DFT results

Q: What does rev-vdW-DF2 give for CH3NC(CH3)O adsorbed on Ru(0001) (remark: this method missed its lab check)?
A: The formation energy relative to CH4(g), NH3(g), H2O(g) and H2(g) is 1.73 eV.

Q: What does RPBE//rev-vdW-DF2 give for CH3CO on the (211) surface of rhodium (remark: the same calculation in rev-vdW-DF2 missed its lab check)?
A: The formation energy referenced to gas-phase CH4, H2O and H2 is 2.00 eV.

Task: estimate the HISS result for interstitial oxygen in amorphous indium gallium oxide (In:Ga = 2:1) (at a site where it rests at charge 0 as a peroxide ion, with O bonded to In at 2.26 Å, In at 2.35 Å, and O bonded to Ga at 1.93 Å, In at 2.21 Å, In at 2.40 Å, Fermi level at the conduction band minimum, against ½O2) (remark: a learned potential made the glass; not checked against measurements, and a related check on crystals missed; one site in one model).
Answer: formation energy in charge state 0 1.28 eV

Task: estimate the RPBE//rev-vdW-DF2 result for CH2CHCHCH2O on the (211) surface of iridium (remark: the same calculation in rev-vdW-DF2 missed its lab check).
Answer: formation energy referenced to gas-phase CH4, H2O and H2 3.68 eV

Task: estimate the r²SCAN+rVV10//rev-vdW-DF2 result for atomic H adsorbed on Si-terminated C54-TiSi2(111) precovered with 17.6 Ti per nm² (1.36 nm² cell) (remark: the same calculation in rev-vdW-DF2 missed its lab check on clean surfaces; the program warned about an electronic state).
Answer: ΔEf (vs. H2(g)) -0.99 eV and shift in adsorption energy vs. the clean surface (positive if weaker) -0.68 eV

Q: What does DFT-HSE06 give for an As vacancy near the interface of Al2O3 on cation-terminated In0.5Ga0.5As(001) (1.9 Å into the In0.5Ga0.5As from interface 2, the lower cation-terminated (001) face of In0.5Ga0.5As against Al2O3, at a site bonded to 2 Ga + 2 In, Fermi level at the VBM of In0.5Ga0.5As, against grey As) (remark: one site in one model; the defect moves or rebonds away from this site; includes a wider rearrangement of the stack; not checked against measurements)?
A: The defect formation energy in charge state -3 is 5.50 eV.

Task: estimate the DFT-HSE06 result for substitutional Cl on the O site in amorphous In-Ga-O (In:Ga = 1:5) (in place of an O atom that had three Ga neighbors at 1.84, 1.84 and 1.92 Å, Fermi level at the bottom of the conduction band, with 1/2 Cl2 and 1/2 O2 as references) (remark: a learned potential made the glass; not checked against measurements; one site in one model; includes a lasting rearrangement of the glass).
Answer: formation energy in charge state +1 2.92 eV and formation energy in charge state -1 2.80 eV

Q: What does rev-vdW-DF2 give for Mo(CO)5* on Si-terminated tetragonal MoSi2(112) precovered with 15.7 Si*/nm² (surface cell area 1.65 nm²) (remark: this method missed its lab check on clean surfaces; the search may have missed a lower arrangement of the layer; the layer is metastable)?
A: The ΔEf [Mo(s), CH4(g), H2O(g), H2(g) reference] is 8.32 eV and the shift in adsorption energy vs. the clean surface (positive if weaker) is -0.10 eV.

Q: What does DFT-r2SCAN give for interstitial Al in aluminum in Fm-3m (aluminum split-interstitial pair centered on an aluminum lattice site, approx. ⟨100⟩-oriented) (remark: not checked against measurements)?
A: The defect formation energy, ΔEf is 3.40 eV.

Q: What does HSE06 (relaxed in HSE06) give for an extra H2O (molecular or dissociated to form two hydroxyls) in amorphous Ga2O3 (at a site beside a void where it rests at charge 0 as two hydroxyls, with O bonded to Ga at 1.90 Å, Ga at 1.92 Å, and O bonded to Ga at 1.87 Å, Ga at 2.25 Å, Fermi level at the conduction band minimum, against water vapour) (remark: a learned potential made the glass; not checked against measurements, and a related check on crystals missed; without dispersion; one site in one model)?
A: The formation energy in charge state 0 is -1.09 eV.

Task: estimate the RPBE//rev-vdW-DF2 result for TiNBr2 on the N/Ti-terminated (100) surface of TiN (remark: the same calculation in rev-vdW-DF2 missed its lab check).
Answer: ΔEf [Ti(s), HBr(g), NH3(g), H2(g) reference] -3.52 eV

Q: What does DFT-HSE06 give for F on O's site in amorphous In2O3 (at an O site originally bonded to In at 2.06 Å, In at 2.13 Å, In at 2.21 Å, In at 2.44 Å, Fermi level at the conduction band minimum, against ½F2 and ½O2) (remark: a learned potential made the glass; not checked against measurements; one site in one model; the ion has left its site, so it's more like an interstitial near a neutral vacancy; includes a lasting rearrangement of the glass)?
A: The formation energy in charge state -1 is 1.43 eV.